Calculated properties

GaPrSi (P-6m2, No. 187)
functional: DFT-r2SCAN
remark: 4f moments left out
net spin moment: 0.0 μ_B/atom

OsV2W2 (I4/mmm, No. 139)
functional: DFT-PBEsol
net spin moment: 0.0 μ_B/atom